Calculated properties

1. amorphous In-Ga-Zn oxide (In:Ga:Zn = 2:1:1), In atom (bonded to 5 O; 3.22 Å from the defect) at interstitial H (charge -1; as H on metal; nearest metals Zn at 1.6 Å, In at 1.8 Å, In at 3.2 Å, In at 3.4 Å and Ga at 3.5 Å): r2SCAN meta-GGA (remark: such values missed their lab check, which had only other elements; a learned potential made the glass; usually not the lowest form at this charge; includes a lasting rearrangement of the glass) nuclear quadrupole interaction constant C_Q(¹¹⁵In) -216 MHz, EFG asymmetry parameter η 0.80
2. amorphous In2O3, In atom (bonded to 5 O at 2.06 to 2.29 Å), defect-free, quenched sample 1: HSE06 on r²SCAN geometries (remark: such values missed their lab check, which had only other elements; a learned potential made the glass) nuclear quadrupole interaction constant C_Q(¹¹⁵In) 402 MHz
3. amorphous InGaZnO4 of low density (5.24 g/cm³), In atom (bonded to 5 O; 3.21 Å from the defect) at an O vacancy holding one H (charge +1; as H on metal; the missing O was bonded to 2 In and 1 Ga; nearest metals In at 2.0 Å, Ga at 2.0 Å, In at 2.1 Å, Ga at 3.0 Å and In at 3.5 Å): r2SCAN meta-GGA (remark: such values missed their lab check, which had only other elements; a learned potential made the glass) nuclear quadrupole interaction constant C_Q(¹¹⁵In) 221 MHz, EFG asymmetry parameter η 0.70
4. amorphous phase of In-Ga-Zn-O with 2:1:3 cation stoichiometry, In atom (bonded to 5 O; 3.34 Å from the defect) at interstitial H (charge -1; as H on metal; nearest metals Ga at 1.6 Å, Ga at 2.0 Å, Zn at 2.6 Å, Zn at 3.1 Å and In at 3.3 Å): r2SCAN meta-GGA (remark: such values missed their lab check, which had only other elements; a learned potential made the glass; usually not the lowest form at this charge) nuclear quadrupole interaction constant C_Q(¹¹⁵In) 231 MHz, EFG asymmetry parameter η 0.74
5. a-In-Zn-O (cation ratio In:Zn = 1:3), In atom (bonded to 4 O; to 5 O without the defect; 2.62 Å from the defect) at an O vacancy (charge +2; the missing O was bonded to 1 In and 3 Zn; nearest metals Zn at 1.9 Å, In at 2.6 Å, Zn at 2.7 Å, Zn at 2.7 Å and Zn at 3.1 Å): HSE06 on r²SCAN geometries (remark: such values missed their lab check, which had only other elements; a learned potential made the glass) nuclear quadrupole interaction constant C_Q(¹¹⁵In) 265 MHz
6. amorphous phase of In-Ga-Zn-O with 3:1:2 cation stoichiometry, In atom (bonded to 6 O; 3.42 Å from the defect) at an O vacancy holding one H (charge +1; as H on metal; the missing O was bonded to 3 In and 1 Zn; nearest metals Zn at 1.8 Å, In at 2.1 Å, In at 2.5 Å, In at 2.6 Å and Zn at 3.6 Å): HSE06 on r²SCAN geometries (remark: such values missed their lab check, which had only other elements; a learned potential made the glass) nuclear quadrupole interaction constant C_Q(¹¹⁵In) 130 MHz
7. amorphous In-Ga-Zn oxide (In:Ga:Zn = 1:1:2), In atom (bonded to 4 O; to 5 O without the defect; 2.32 Å from the defect) at an O vacancy (charge +2; the missing O was bonded to 1 In, 1 Ga and 2 Zn; nearest metals Zn at 1.7 Å, In at 2.3 Å, Ga at 2.5 Å, Zn at 3.1 Å and Zn at 3.3 Å): HSE06 on r²SCAN geometries (remark: such values missed their lab check, which had only other elements; a learned potential made the glass; includes a lasting rearrangement of the glass) nuclear quadrupole interaction constant C_Q(¹¹⁵In) 272 MHz
8. amorphous phase of In-Ga-Zn-O with 10:1:1 cation stoichiometry, In atom (bonded to 6 O; 2.57 Å from the defect) at interstitial H (charge +1; as a hydroxyl; nearest metals In at 2.5 Å, In at 2.6 Å, In at 2.8 Å, In at 2.9 Å and In at 2.9 Å): LAK on r²SCAN geometries (remark: such values missed their lab check, which had only other elements; a learned potential made the glass; the structure isn't a minimum in HSE06; includes a lasting rearrangement of the glass) nuclear quadrupole interaction constant C_Q(¹¹⁵In) 156 MHz